## surface reaction RuH(PF3)2_ads → RuH(PF3)_ads + PF3_ads on RuAl(100), Al termination
harmonic transition-state theory on optB88-vdW//rev-vdW-DF2 results
remark: the same calculation in rev-vdW-DF2 missed its lab check on barriers; an adsorbate has partly split; only an estimate, as no saddle converged
log₁₀(k_−1/s⁻¹), reverse step, per site with θ = 1 for each reacting adsorbate, T = 300 °C: -2.5

## the reaction Si2* → 2 Si* on Ru(0001)
harmonic transition-state theory on rev-vdW-DF2 results
remark: this method missed its lab check on barriers
log₁₀(k_−1/s⁻¹), reverse step, per site with θ = 1 for each reacting adsorbate, T = 300 °C: 9.5

## the reaction SiH2OH* → SiHOH* + H* on Si-terminated hexagonal MoSi2(10-11)
harmonic transition-state theory on optB88-vdW//rev-vdW-DF2 results
remark: the same calculation in rev-vdW-DF2 missed its lab check on barriers; no saddle was found on the path
log₁₀(k_−1/s⁻¹), reverse step, per site with θ = 1 for each reacting adsorbate, T = 300 °C: 9.4

## elementary step *Al(CH3)3 + *RhCl3 → *Al(CH3)3Cl + *RhCl2 on the Rh(111) surface
harmonic transition-state theory on rev-vdW-DF2 results
remark: this method missed its lab check on barriers; a pose with a barely broken bond is lower; close to its periodic image, so may depend on the cell's size; only an estimate, as no saddle converged; further bonds break past the saddle
log₁₀(k_−1/s⁻¹), reverse step, per site with θ = 1 for each reacting adsorbate, T = 300 °C: 13.1

## the reaction cyclo[C(CC)CHCHCHCHCH]* → cyclo[C(CC)CCHCHCHCH]* + H* on Mo(111)
harmonic transition-state theory on RPBE//rev-vdW-DF2 results
remark: a lower minimum than the products' lies just after the saddle
log₁₀(k_−1/s⁻¹), reverse step, per site with θ = 1 for each reacting adsorbate, T = 300 °C: 4.3

## the reaction Al(C2H5)3* + TiCl4* → Al(C2H5)3Cl* + TiCl3* on Al-terminated γ-TiAl(110)
harmonic transition-state theory on r2SCAN+rVV10//rev-vdW-DF2 results
remark: the same calculation in rev-vdW-DF2 missed its lab check on barriers; the energy of spin polarization is rev-vdW-DF2's; the slab's lower magnetic state isn't used
log₁₀(k_−1/s⁻¹), reverse step, per site with θ = 1 for each reacting adsorbate, T = 300 °C: 6.5

## the reaction Mo((CH3)3CN)2(HN(CH3)2)(N(CH3)2)N* → Mo((CH3)3CN)2(N(CH3)2)N* + HN(CH3)2* on Mo/N-terminated β-Mo2N(001)
harmonic transition-state theory on r2SCAN+rVV10//rev-vdW-DF2 results
remark: the same calculation in rev-vdW-DF2 missed its lab check on barriers; the program warned about an electronic state; only an estimate, as no saddle converged
log₁₀(k_−1/s⁻¹), reverse step, per site with θ = 1 for each reacting adsorbate, T = 300 °C: -1.4

## the reaction Co(CO)2(NO)* → Co(CO)(NO)* + CO* on Si-terminated CoSi2(111)
harmonic transition-state theory on optB88-vdW//rev-vdW-DF2 results
remark: the same calculation in rev-vdW-DF2 missed its lab check on barriers; no saddle, as the path falls straight to the products; a reactant or product has no intact minimum
log₁₀(k_−1/s⁻¹), reverse step, per site with θ = 1 for each reacting adsorbate, T = 300 °C: 5.6

## elementary step SiH2F2* + * → SiHF2* + H* on C54-TiSi2(111) with Si termination
harmonic transition-state theory on RPBE//rev-vdW-DF2 results
remark: the path may rise further; only an estimate, as no saddle converged
log₁₀(k_−1/s⁻¹), reverse step, per site with θ = 1 for each reacting adsorbate, T = 300 °C: 9.4
log10 of the reactive sticking probability at 300 °C: -6.0

## surface decomposition of SiI3CH3* to SiI2CH3* + I* on the Si termination of NbSi2(10-12)
harmonic transition-state theory on optB88-vdW//rev-vdW-DF2 results
remark: the same calculation in rev-vdW-DF2 missed its lab check on barriers
log₁₀(k_−1/s⁻¹), reverse step, per site with θ = 1 for each reacting adsorbate, T = 300 °C: -1.8
log10 of the reactive sticking probability at 300 °C: -0.3

## the reaction SiH2I2* → SiH2I* + I* on Ni-terminated δ-Ni2Si(100) (axes b < a < c)
harmonic transition-state theory on optB88-vdW//rev-vdW-DF2 results
remark: the same calculation in rev-vdW-DF2 missed its lab check on barriers; a pose with a barely broken bond is lower; it probably has a faster way to split
log₁₀(k_−1/s⁻¹), reverse step, per site with θ = 1 for each reacting adsorbate, T = 300 °C: 2.4

## Cu(CH3C(O)CHC(CH2)O)* → Cu* + CH3C(O)CHC(CH2)O* on θ-CuAl2(001) (Al termination)
harmonic transition-state theory on rev-vdW-DF2 results
remark: this method missed its lab check on barriers; the surface itself rearranges
log₁₀(k_−1/s⁻¹), reverse step, per site with θ = 1 for each reacting adsorbate, T = 300 °C: 4.7